Calculated properties

BeCdHgTe3 (Cm) / r²SCAN / unit-cell parameter a: 14.63 Å / cell parameter along the b axis: 4.383 Å / c: 6.334 Å / density: 6.388 g cm⁻³ / nearest-neighbor distance averaged over all atoms: 2.582 Å / β (conventional cell): 115.6 degrees
K3SbSe3 (R3m) / GGA-PBEsol / mh* (harmonic average over directions): 1.019 m_e / G_Hill: 6.83 GPa / Hill-averaged Young's modulus: 17.75 GPa / C11: 20.85 GPa / C12: 6.14 GPa